Crystal & Space group & System & Theory & Remark & Isotropic ¹⁷O hyperfine coupling a [MHz] & Axial ¹⁷O hyperfine coupling b (A∥ = a + 2b) [MHz] \\
\hline
monoclinic HfO2 & P21/c & Rh on Hf's site, charge +2, spin 3/2, about C1 symmetry, nucleus: O with 3 Hf at 2.16 to 2.21 Å, 2.85 Å from the atom with the most spin & r2SCAN on HSE06 geometries & a lower, rearranged state exists; in a test radical the isotropic part was over 25% off the all-electron value & -28.3 & -34.8 \\